DFT results

HSE06 gives Ca9Te2SeC9 (P-62m) a threshold energy for strong absorption (10 per micrometer) of 2.761 eV, a reflectivity at 589 nm of 20.31 %, a 589 nm refractive index of 2.641, an absorption index k at 589 nm of 0.000, a 193 nm refractive index of 2.315 and an absorption index k at 193 nm of 1.307.
r2SCAN+rVV10 gives calcium fluoride hydride (CaHF) (No. 216) a threshold energy for strong absorption (10 per micrometer) of 5.465 eV, a reflectivity at 589 nm of 6.437 %, a 589 nm refractive index of 1.680, an absorption index k at 589 nm of 0.000, a 193 nm refractive index of 1.602 and an absorption index k at 193 nm of 0.721.
HSE06 predicts that ordered GeMgSeS₀.₅Te₀.₅ (No. 8) has a threshold energy for strong absorption (10 per micrometer) of 2.200 eV, a reflectivity at 589 nm of 40.38 %, a 589 nm refractive index of 4.473, an absorption index k at 589 nm of 0.235, a 193 nm refractive index of 1.759 and an absorption index k at 193 nm of 2.085.
HSE06 gives ZnAg₂SiS₄ (No. 42) a threshold energy for strong absorption (10 per micrometer) of 4.100 eV, a reflectivity at 589 nm of 16.80 %, a 589 nm refractive index of 2.389, an absorption index k at 589 nm of 0.000, a 193 nm refractive index of 2.687 and an absorption index k at 193 nm of 1.432.
r2SCAN+rVV10 gives MgAs₃P (No. 7) a threshold energy for strong absorption (10 per micrometer) of 1.969 eV, a reflectivity at 589 nm of 36.07 %, a 589 nm refractive index of 3.927, an absorption index k at 589 nm of 0.544, a 193 nm refractive index of 1.690 and an absorption index k at 193 nm of 2.579.
PBEsol predicts that K_{Na} in NaAgF₂ (No. 194) (1 of 8 replaced) has a threshold energy for strong absorption (10 per micrometer) of 4.090 eV, a reflectivity at 589 nm of 8.200 %, a 589 nm refractive index of 1.801, an absorption index k at 589 nm of 0.041, a 193 nm refractive index of 1.618 and an absorption index k at 193 nm of 0.651.
SCAN gives Rb₄RhO₄ (No. 12) a threshold energy for strong absorption (10 per micrometer) of 2.029 eV, a reflectivity at 589 nm of 25.29 %, a 589 nm refractive index of 2.806, an absorption index k at 589 nm of 0.733, a 193 nm refractive index of 2.032 and an absorption index k at 193 nm of 0.762.
PBEsol gives SnPb₅S₃Te₃ (No. 8) a threshold energy for strong absorption (10 per micrometer) of 1.066 eV, a reflectivity at 589 nm of 61.52 %, a 589 nm refractive index of 5.356, an absorption index k at 589 nm of 3.908, a 193 nm refractive index of 1.086 and an absorption index k at 193 nm of 1.688.
PBEsol gives CaH₄O₂Cl₂ (No. 12) a threshold energy for strong absorption (10 per micrometer) of 6.175 eV, a reflectivity at 589 nm of 5.596 %, a 589 nm refractive index of 1.620, an absorption index k at 589 nm of 0.000, a 193 nm refractive index of 2.099 and an absorption index k at 193 nm of 0.240.
PBEsol predicts that Ti₂Pt₂InSb (No. 122) has a threshold energy for strong absorption (10 per micrometer) of 1.380 eV, a reflectivity at 589 nm of 55.51 %, a 589 nm refractive index of 4.034, an absorption index k at 589 nm of 3.306, a 193 nm refractive index of 1.550 and an absorption index k at 193 nm of 2.145.
PBEsol gives YInCu2Sn2S6 (C2) a threshold energy for strong absorption (10 per micrometer) of 1.563 eV, a reflectivity at 589 nm of 38.28 %, a 589 nm refractive index of 3.937, an absorption index k at 589 nm of 1.069, a 193 nm refractive index of 1.598 and an absorption index k at 193 nm of 2.054.
PBEsol predicts that Sr₂BiNbO₆ (No. 146) has a threshold energy for strong absorption (10 per micrometer) of 3.082 eV, a reflectivity at 589 nm of 19.39 %, a 589 nm refractive index of 2.573, an absorption index k at 589 nm of 0.000, a 193 nm refractive index of 1.898 and an absorption index k at 193 nm of 1.375.
r2SCAN+D3(BJ) gives CuNCO (No. 11) a threshold energy for strong absorption (10 per micrometer) of 2.820 eV, a reflectivity at 589 nm of 20.17 %, a 589 nm refractive index of 2.631, an absorption index k at 589 nm of 0.012, a 193 nm refractive index of 1.019 and an absorption index k at 193 nm of 1.383.
mBJ gives Sn₂MgO₃ (No. 31) a threshold energy for strong absorption (10 per micrometer) of 2.333 eV, a reflectivity at 589 nm of 21.21 %, a 589 nm refractive index of 2.704, an absorption index k at 589 nm of 0.094, a 193 nm refractive index of 1.612 and an absorption index k at 193 nm of 0.735.
r2SCAN gives Na2TlNbO4 (I-42m) a threshold energy for strong absorption (10 per micrometer) of 4.101 eV, a reflectivity at 589 nm of 12.03 %, a 589 nm refractive index of 2.062, an absorption index k at 589 nm of 0.000, a 193 nm refractive index of 2.414 and an absorption index k at 193 nm of 1.177.
r2SCAN predicts that ordered AgAlS₀.₅Se₁.₅ (No. 5) has a threshold energy for strong absorption (10 per micrometer) of 3.463 eV, a reflectivity at 589 nm of 21.03 %, a 589 nm refractive index of 2.693, an absorption index k at 589 nm of 0.054, a 193 nm refractive index of 2.457 and an absorption index k at 193 nm of 1.545.